We ran HSE06 on zinc orthosilicate phase II and found that its formation energy is -2.18 eV per atom. Experimentally, Zn2SiO4 (R-3) has a formation enthalpy of -1644 kJ/mol.
When AgCu2 (Cmcm) is calculated with r²SCAN, the formation energy is 0.11 eV per atom.
When Sn6CO2 (P-31m, #162) is calculated with r²SCAN, the formation energy is 0.26 eV per atom.
We ran r²SCAN on CuZr6Te2 (P-62m, #189) and found that its formation energy is -0.60 eV per atom.
We ran MACE-MPA-0 (machine-learned potential) on Ga3Co4Ti (Pmmm, #47) and found that its formation energy is -0.37 eV per atom.
When VTiB6 (Cm, #8) is calculated with HSE06, the formation energy is -0.58 eV per atom.
When Pd5Hf (Cmmm, #65) is calculated with HSE06 (remark: doubtful: it includes the strain energy of another functional's geometry), the formation energy is -0.78 eV per atom.
When HfRu4Ge3 (Pmmm) is calculated with HSE06 (remark: doubtful: it includes the strain energy of another functional's geometry), the formation energy is -0.59 eV per atom.